- CaLaPt2 in Amm2: Eliashberg theory (on r2SCAN's linear response, with PBEsol's spin-orbit correction) Sommerfeld coefficient γ in r2SCAN, with any correction for spin-orbit coupling 6.13 mJ/(mol K²), superconducting temperature by anisotropic Eliashberg theory in r2SCAN, with any correction for spin-orbit coupling 0.0 K, electron-phonon coupling λ in r2SCAN, with any correction for spin-orbit coupling 0.30, superconducting temperature by isotropic Eliashberg theory in r2SCAN, with any correction for spin-orbit coupling 0.0 K, product of λ and the phonons' mean square energy 38.7 meV², logarithmic mean energy of the phonons that couple in r2SCAN, with any correction for spin-orbit coupling 9.5 meV
- Ga3 La3 Ni2 in C2/m, monoclinic: DFT-r2SCAN density 6.92 g/cm³, energy above competing phases 45 meV/atom, cohesive energy 4.29 eV/atom, states at Fermi level 0.69 per eV per atom